Calculated properties

crystal  symmetry  system  functional  remark  result
ZrO2 + 6.25 at.% Li (cation basis), orthorhombic Pbca, antipolar, with 4.69% of O sites empty to balance the dopant charge  -  stress-free, Zr30Li2O61 SQS supercell, one configuration  r2SCAN+rVV10  -  average effective coordination number of Li 4.3; average bond length of Li 2.070 Å; average effective coordination number of Zr 6.5; average bond length of Zr 2.137 Å; average effective coordination number of O 3.4; average bond length of O 2.135 Å
Li + Li system (two neutral atoms in free space)  -  lowest electronic state found, head-on collision, vs. center-of-mass energy  scalar-relativistic ωB97M-V  not checked against measurements  minimum interatomic separation R_min in a collision at 1000 eV 0.0860 Å
bcc W(110) with one adsorbed W atom per cell  -  periodic surface cell of 114 Å²  r²SCAN  not checked against measurements  fraction of reflected electrons with conserved in-plane wavevector 0.66; interband share of electron reflection 0.20
bare Ir(111)  -  reaction HfCl4 → HfCl3* + Cl* (dissociative adsorption), 1.02 nm² cell  transition-state theory on rev-vdW-DF2//r2SCAN+rVV10  r2SCAN+rVV10 missed its lab check on barriers; the saddle may be that of another motion  log₁₀ of the first-order rate constant for reaction from the adsorbed state, in s⁻¹, at 100 °C 6.9; log₁₀ of the first-order rate constant for reaction from the adsorbed state, in s⁻¹, at 200 °C 8.2; log₁₀ of the first-order rate constant for reaction from the adsorbed state, in s⁻¹, at 300 °C 9.0; log₁₀ of the first-order rate constant for reaction from the adsorbed state, in s⁻¹, at 400 °C 9.6
Si(100)-(2×1):H with one H per dimer atom  -  reaction Si-H* + HfCpCl3 → Si-Cl* + HfH(C5H5)Cl2 (HfCpCl3 = trichloro(cyclopentadienyl)hafnium), 1.18 nm² of surface per supercell  rev-vdW-DF2//r2SCAN+rVV10  not checked against measurements  ΔE_rxn (separated reactants → adsorbed products) 0.47 eV; reaction energy from the separated reactants to the separated products 1.00 eV; product desorption energy 0.53 eV
gaseous Me2SO  -  name: dimethyl sulfoxide  ωB97X-D3(BJ)  -  vibrational zero-point energy 2.186 eV
HfO2 with the monoclinic P21/c structure, Yb acceptors on 6.25% of the cation sublattice, O-site vacancies (1.56%) providing charge compensation  -  stress-free, Hf30Yb2O63 SQS supercell, one configuration  HSE  -  εr^S (static, mean) 16.7; smallest principal component of the clamped static dielectric tensor 14.3; middle principal static relative permittivity at fixed strain 17.3; highest principal component of the static clamped-strain permittivity 18.6
Mg/Ta co-substituted anatase TiO2 with 4 Mg and 8 Ta on the Ti sublattice per 12 f.u.  -  stress-free P-1 cell, most stable atomic arrangement found, axes from the ideal anatase lattice (a ≤ b), evaluated for a single domain at 0 K with strain clamped  r2SCAN+rVV10 with PBEsol's Born charges and ε∞  this method missed its lab check  relative permittivity εr in the b direction from the D–E chord between ±1 MV/cm 23.0; b-axis polarisation at 1 MV/cm relative to zero field 1.95 μC cm⁻²; stored energy density at 1 MV/cm along the b axis 0.97 J/cm³
hafnium orthosilicate (HfSiO4)  I41/amd  (V_Hf–V_O) defect complex, charge -3, spin 1/2, about Cs symmetry, nucleus: Si with 3 O at 1.63 Å, with the most spin  r2SCAN on HSE06 geometries  -  ∫(ρ↑ − ρ↓) dV over the atom's Voronoi cell 0.616 electrons
gas-phase ligand exchange between ScCl3 and SiH(CH3)3 to form ScHCl2 and SiCl(CH3)3  -  -  collision-limit rate theory on PBE0-D3(BJ)//ωB97X-D3(BJ)  not checked against measurements; no saddle was found, and the real rate may be far lower  decadic logarithm of an upper limit on the reaction rate constant in cm³ per molecule per second at 100 °C in the high-pressure limit -23.9; decadic logarithm of an upper limit on the reaction rate constant in cm³ per molecule per second at 200 °C in the high-pressure limit -20.6; decadic logarithm of an upper limit on the reaction rate constant in cm³ per molecule per second at 300 °C in the high-pressure limit -18.5; decadic logarithm of an upper limit on the reaction rate constant in cm³ per molecule per second at 400 °C in the high-pressure limit -16.9
Br atom transfer from adsorbed SiBrCl to the Si-terminated TaSi2(10-12) surface, leaving SiCl*  -  -  RPBE//rev-vdW-DF2  -  barrier height from the adsorbed reactant to the transition state 0.32 eV
metallic rhodium (Rh)  Fm-3m  freestanding 1.21-nm-thick (110)-oriented thin film, thickness: 9 atomic layers, adsorbate: Cl (ordered, top side only), coverage: 9.8 atoms/nm²  PBEsol on rescaled r2SCAN geometries  functionals differ widely on its moments  highest atom-resolved magnetic moment 0.00 μ_B
self-trapped holes (a peroxide at charge +2) in amorphous In-Ga oxide (In:Ga = 1:5)  -  on atoms within a few Å of an O site at the top of the valence band, originally bonded to Ga at 1.77 Å, Ga at 1.81 Å  DD-PBE0  a learned potential made the glass; not checked against measurements, and a related check on crystals missed; one site in one model  transition level (0/2+) below Ec 2.49 eV; transition level (0/2+) above Ev 1.49 eV
the gas-phase dissociation GeF3I⁻ → GeF2I + F⁻  -  -  ωB97M-V//ωB97X-D3(BJ)  not checked against measurements  dissociation energy at 0 K 3.82 eV
the reaction H2O* → OH* + H* on Ru(0001)  -  -  harmonic transition-state theory on r2SCAN+rVV10//rev-vdW-DF2  the same calculation in rev-vdW-DF2 missed its lab check on barriers  base-10 logarithm of the forward reaction rate constant in s⁻¹ at 200 °C 4.9; base-10 logarithm of the forward reaction rate constant in s⁻¹ at 300 °C 6.2; base-10 logarithm of the forward reaction rate constant in s⁻¹ at 400 °C 7.1; log10 of the reverse reaction rate per site in s⁻¹ at unit coverages and 300 °C 0.9; log₁₀ of the surface reaction probability per collision from the gas phase at 300 °C -2.6
clean (111) facet of Cu  -  reaction [C4H9S]* + CoCp2 → C5H5* + [C4H9S]Co(C5H5) (CoCp2 = bis(cyclopentadienyl)cobalt) at a full inhibitor layer of butanethiol (bound by BuSH → C4H9S* + ½ H2; 6.1 per nm²), less one molecule per cell,, 1.48 nm² of surface per supercell  optB88-vdW//r2SCAN+rVV10  not checked against measurements; the separated products may be too high  reaction energy from the separated reactants to the separated products 2.62 eV
amorphous In-Ga-Zn oxide (In:Ga:Zn = 2:1:2)  -  O atom (bonded to 4 In at 2.15 to 2.35 Å), defect-free, quenched sample 3  LAK on r2SCAN geometries  such values missed their lab check; a learned potential made the glass  ¹⁷O quadrupolar coupling constant C_Q -2.96 MHz
adsorbed CH3C(CH2)CH3 on the Mo–Si-terminated t-MoSi2(110) surface (t = tetragonal)  -  -  detailed balance with unit sticking on r2SCAN+rVV10//rev-vdW-DF2  the same calculation in rev-vdW-DF2 missed its lab check on binding energies  log10 of the desorption rate constant in s⁻¹ at 200 °C 4.9; log10 of the desorption rate constant in s⁻¹ at 300 °C 7.3; log10 of the desorption rate constant in s⁻¹ at 400 °C 9.0
lutetium-doped TiO2 anatase (2 Lu in place of titanium and 1 vacant oxygen site in 8 formula units)  -  most stable configuration found, fully relaxed cell, P1 symmetry, ideal anatase axes with a ≤ b  r2SCAN+rVV10  this method missed its lab check; the anatase cell is probably only metastable; the anatase cell is partly reconstructed  soft-mode frequency (E ∥ a) 525 cm⁻¹; soft-mode wavenumber along b 126 cm⁻¹; soft-mode frequency along the c axis 78 cm⁻¹; soft-mode dielectric strength normalised to the sum over all polar phonons (E ∥ a) 0.12; relative contribution of the soft mode to the lattice dielectric constant along b 0.10; fraction of the c-axis ionic permittivity due to the soft mode 0.16
Al-terminated RuAl(100) slab with O substituted at one Al site 2.8 Å below the surface  -  O moves off-site on relaxation  RPBE on rescaled rev-vdW-DF2 geometries  the same calculation in rev-vdW-DF2 missed its lab check on pure metals  reaction energy for substituting O for Al, consuming H2O(g) and releasing H2(g) and Al(s) 4.96 eV; segregation energy E_seg with respect to the same type of site at a depth of 5.8 Å (negative if this site is favoured) -0.22 eV
gas-phase reaction Bi(OtBu)3 + NH3 → Bi(NH2)(OtBu)2 + tBuOH  -  -  transition-state theory on PBE0-D3(BJ)  not checked against measurements; the barrier from the reactants' complex may be much higher  log10 of the pseudo-first-order rate constant in s⁻¹ at 100 Pa of co-reactant and 200 °C -4.7; log10 of the pseudo-first-order rate constant in s⁻¹ at 100 Pa of co-reactant and 300 °C -3.6; log10 of the pseudo-first-order rate constant in s⁻¹ at 100 Pa of co-reactant and 400 °C -2.8
wurtzite GaN  P63mc  Co on Ga's site, charge 0, spin 2, about Cs symmetry, nucleus: Co with 4 N at 1.94 to 1.96 Å, part of the defect and with the most spin  PBEsol on HSE06 geometries  not checked against measurements; not a gapped ground state in this method  CQ(⁵⁹Co) 23.5 MHz
a regular Si-N bond near the interface of nitrided SiO2 on 4H-SiC(11-20)  -  0.8 Å into the 4H-SiC from interface 1, total charge 0, reaction: among the atoms of Si-N + H2O, a step that breaks Si-O and O-H and forms Si-O, Si-O and N-H  r²SCAN  one path at one site in one model; a more direct path may be much lower; not checked against measurements  transition-state energy, ETS, with the bare neutral site and H2O in the gas phase as the energy zero 1.88 eV
a-InGaZnO4 (cooling rate 270 K/ps)  -  O atom (bonded to 2 In and 1 Ga; 3.25 Å from the defect) at an O vacancy holding two H (charge +2; as one H on metal and a hydroxyl; the missing O was bonded to 2 In and 2 Zn; nearest metals Zn at 1.7 Å, Zn at 1.9 Å, In at 2.9 Å, In at 3.4 Å and Ga at 3.5 Å)  r²SCAN  such values missed their lab check; a learned potential made the glass; includes a lasting rearrangement of the glass  ¹⁷O quadrupolar coupling constant C_Q 4.83 MHz; quadrupolar asymmetry parameter ηQ 0.30
gas-phase dissociative ionization e⁻ + Mg(vinyl)Cl → MgCl + C2H3⁺ + 2 e⁻  -  -  B2GP-PLYP-D3(BJ)//ωB97X-D3(BJ)  not checked against measurements  minimum energy thermochemically required for the reaction at 0 K 11.57 eV
V_In + 2 H near the a-Al2O3/a-In3GaZn2O8 interface  -  d_int = 2.3 Å (in a-In3GaZn2O8, from interface #1)  TASK  one site in one model; the glass itself may hold the carrier; the same calculation in HSE06 missed its lab check  (+1/-1) charge transition level above the a-In3GaZn2O8 VBM 0.53 eV
electron attachment to an isolated Ta(SH)3 molecule with dissociation into neutral Ta(SH)2 and the SH⁻ anion  -  -  r2SCAN-D4//ωB97X-D3(BJ)  not checked against measurements; a ground state's spin is unsure; the neutral has a lower form  minimum energy thermochemically required for the reaction at 0 K 1.67 eV
gas-phase reaction Zn(N(CH3)2)(C2H5) → ZnH(C2H5) + CH3NCH2  -  -  transition-state theory on PBE0-D3(BJ) with Lindemann falloff  the same calculation in ωB97M-V missed its lab check on main-group rates  log10 k(T, p) in s⁻¹ for T = 300 °C, p = 100 Pa, bath gas N2 -3.0
H-adsorbed Al(110) (θ = 17.8 H/nm², initially adsorbate-free surface)  -  removal of one surface atom as AlH3(g), periodic surface cell, 0.90 nm² in area  r2SCAN+rVV10  not checked against measurements; a rebuilt layer, which a real surface needn't reach; an upper bound  energy cost of removal at the easiest site found, with any ligands abstracted from the surface 2.14 eV
amorphous In-Ga-Zn-O (In:Ga:Zn = 2:2:1)  -  O atom (bonded to 1 In, 1 Ga and 1 Zn; 3.35 Å from the defect) at interstitial H (charge +1; as a hydroxyl; nearest metals Ga at 2.3 Å, Ga at 2.5 Å, Ga at 2.6 Å, In at 2.7 Å and In at 3.5 Å)  HSE06 on r2SCAN geometries  such values missed their lab check; a learned potential made the glass; includes a lasting rearrangement of the glass  ¹⁷O quadrupolar coupling constant C_Q 5.12 MHz
organosilicate glass (SiCOH) with two methyl groups to three Si (modelled as Si27C18O45H54)  -  one Cl2 molecule, at one cell's bottleneck, centred 1.57 Å from the nearest atom of the undisturbed glass, closest contact Cl to H 2.40 Å, at the transition state  r2SCAN+rVV10  the glass is a bond-switching model; for the intact gas, which may also react with the glass  highest harmonic vibrational wavenumber of the guest in the rigid glass 530 cm⁻¹; 2nd highest harmonic eigenfrequency of the guest with the glass immobilised 180 cm⁻¹; harmonic wavenumber ν̃ of the 3rd highest guest mode in a rigid glass matrix 110 cm⁻¹; 4th highest harmonic frequency of the guest (host atoms fixed) 110 cm⁻¹; 5th highest harmonic frequency of the guest (host atoms fixed) 80 cm⁻¹
ScAl  Pm-3m  Sc-Al divacancy  r2SCAN + transition-state theory with r2SCAN vibrations  this method missed its lab check on diffusion in compounds; uses lower magnetic states in which it wasn't relaxed  log10 of the defect diffusion coefficient in cm²/s at 300 °C -13.1